DFT results

| compound | space group | case | functional | remark | result |
|---|---|---|---|---|---|
| interstitial H near the interface of SiO2 on the polar faces of GaN | - | 1.2 Å inside GaN from interface 1, where its (0001) Ga face meets SiO2, bonds to 1 N in charge state +1 and to 1 Ga in charge state -1 | HSE06 | one site in one model; its depth differs with its charge; this method missed its lab check; includes rebonding | mass-weighted displacement ΔQ between the charge states (+1/-1) 12.7 amu^½ Å |
| sphalerite (zinc monosulfide) | - | point defect Ag_Zn, overall spin moment 1 μB when the defect charge is 0, 0 μB when it is -1 | HSE06 | - | mass-weighted displacement ΔQ between the charge states (0/-1) 2.07 amu^½ Å; largest displacement of an atom between the charge states (0/-1) 0.09 Å |
| monoclinic zirconium(IV) oxide | P2_1/c | point defect Ga_Zr, overall spin moment 1 μB when the defect charge is 0, 0 μB when it is -1 | DD-r²SCAN | the same atoms are lower as another defect | mass-weighted displacement ΔQ between the charge states (0/-1) 3.22 amu^½ Å; largest displacement of an atom between the charge states (0/-1) 0.26 Å |
| HfO2 (hafnium(IV) oxide) | Pca2_1 | point defect W_Hf, overall spin moment 2 μB when the defect charge is -2, 1 μB when it is -3 | HSE06 | one charge is never the lowest (negative U) | mass-weighted displacement ΔQ between the charge states (-2/-3) 7.38 amu^½ Å; largest displacement of an atom between the charge states (-2/-3) 0.38 Å |